Calculated properties

[r²SCAN] ZrSnNi4 [F-43m], at 2.5 GPa: volume = 13.3 Å³ per atom